First-principles data

orthorhombic Y3AlO6 in Cmc2_1, Ag at an interstitial site (Ag(i)) / r2SCAN, against HSE06's band edges / donor depth below Ec 1.48 eV / acceptor ionization energy 4.60 eV / energy separation between the deepest defect level and the nearest band edge 1.48 eV
monoclinic Ba7Sr5Mo4N16 in P2_1, Zr replacing Mo (Zr(Mo)) / r2SCAN, against HSE06's band edges / donor depth below Ec 1.81 eV / acceptor ionization energy 1.26 eV / energy separation between the deepest defect level and the nearest band edge 1.26 eV
polar orthorhombic ZrO2, Li at an interstitial site (Li(i)) / r2SCAN, against HSE06's band edges / donor depth below Ec 0.71 eV / energy separation between the deepest defect level and the nearest band edge 0.71 eV
ZnTe in P6422, Sn on Te's site / r2SCAN+rVV10, against HSE06's band edges / donor depth below Ec 1.00 eV / acceptor ionization energy 0.61 eV / energy separation between the deepest defect level and the nearest band edge 0.61 eV
BiSbTe3 in R3m, interstitial P / r2SCAN+rVV10, against HSE06's band edges / donor depth below Ec 0.48 eV / acceptor ionization energy 0.16 eV / energy separation between the deepest defect level and the nearest band edge 0.16 eV
Ca2Hf3O8 in C2/m, interstitial Zn / r2SCAN, against HSE06's band edges / donor depth below Ec 1.61 eV / acceptor ionization energy 5.19 eV / energy separation between the deepest defect level and the nearest band edge 1.61 eV
rock-salt CaO, N at an interstitial site (N(i)) / r2SCAN, against HSE06's band edges / donor depth below Ec 3.18 eV / acceptor ionization energy 2.70 eV / energy separation between the deepest defect level and the nearest band edge 2.62 eV
cubic Mg3HgS4 in P-43m, Li at an interstitial site (Li(i)) / r2SCAN, against HSE06's band edges / donor depth below Ec 0.11 eV / energy separation between the deepest defect level and the nearest band edge 0.11 eV
orthorhombic Ag2GeSeS2 in Cmc2_1, Nb replacing Ag (Nb(Ag)) / r2SCAN, against HSE06's band edges / donor depth below Ec 0.43 eV / acceptor ionization energy 1.45 eV / energy separation between the deepest defect level and the nearest band edge 0.57 eV
orthorhombic Ag3SbS4 in Pmn2_1, Ti replacing Ag (Ti(Ag)) / r2SCAN, against HSE06's band edges / donor depth below Ec 0.43 eV / acceptor ionization energy 0.76 eV / energy separation between the deepest defect level and the nearest band edge 0.43 eV
tetragonal Ag2CdSiS4 in I-42m, Cr replacing Ag (Cr(Ag)) / r2SCAN, against HSE06's band edges / donor depth below Ec 0.87 eV / energy separation between the deepest defect level and the nearest band edge 0.87 eV / defect emission peak energy 1.00 eV / classical carrier capture barrier ΔEb 1.08 eV
rhombohedral In3GaO6 in R-3, C at an interstitial site (C(i)) / a hydrogen-like model (on r2SCAN's band mass) (remark: a hydrogen-like estimate) / donor depth below Ec 0.02 eV
rhombohedral In7Te10 in R32, Mg replacing In (Mg(In)) / r2SCAN+rVV10, against HSE06's band edges / donor depth below Ec 1.18 eV / acceptor ionization energy 0.54 eV / energy separation between the deepest defect level and the nearest band edge 0.54 eV
Zn2Ti3O8 in P63mc, Ag on Ti's site / r2SCAN, against HSE06's band edges / donor depth below Ec 2.93 eV / acceptor ionization energy 1.35 eV / energy separation between the deepest defect level and the nearest band edge 1.86 eV
rhombohedral Zn4Se3S in R3m, F at an interstitial site (F(i)) / r2SCAN, against HSE06's band edges / donor depth below Ec 2.33 eV / acceptor ionization energy 0.14 eV / energy separation between the deepest defect level and the nearest band edge 0.14 eV
SiTeS in P21/c, Co on Si's site / r2SCAN+rVV10, against HSE06's band edges / donor depth below Ec 2.43 eV / acceptor ionization energy 1.04 eV / energy separation between the deepest defect level and the nearest band edge 1.04 eV